Compound	System	Functional	Remark	0 K dissociation energy [eV]
bond cleavage in isolated Te(SH)2⁻ giving Te(SH)⁻ + SH	-	ωB97M-V//ωB97X-D3(BJ)	not checked against measurements	1.53
gas-phase dissociation TiCp(NMe2)⁺ (rearranged) → TiCp⁺ + NMe2	-	ωB97M-V//ωB97X-D3(BJ)	not checked against measurements	3.47
gas-phase dissociation GaMe2(CH2SiMe3)⁻ → GaMe2⁻ + CH2SiMe3	-	ωB97M-V//ωB97X-D3(BJ)	not checked against measurements; the ion is at best metastable	2.28
gas-phase dissociation CuCp(CO)⁺ → Cu(CO) + Cp⁺	-	ωB97M-V//ωB97X-D3(BJ)	not checked against measurements	4.35
gas-phase dissociation SiF4(NMe3)⁺ (in loosely held pieces) → SiF3(NMe3)⁺ + F	-	ωB97M-V//ωB97X-D3(BJ)	not checked against measurements	3.50
the gas-phase dissociation ZnMe(CH2Ph)⁺ → ZnMe + CH2Ph⁺	-	ωB97M-V//ωB97X-D3(BJ)	not checked against measurements	2.20
gas-phase dissociation FeCpMe(CO)⁺ → FeCp(CO) + CH3⁺	-	ωB97M-V//ωB97X-D3(BJ)	not checked against measurements; a ground state's spin is unsure	4.46
gas-phase fragmentation of the CH3CF2⁻ anion to F⁻ and neutral CH3CF	parent molecule: 1,1-difluoroethyl radical	ωB97M-V//ωB97X-D3(BJ)	not checked against measurements	2.00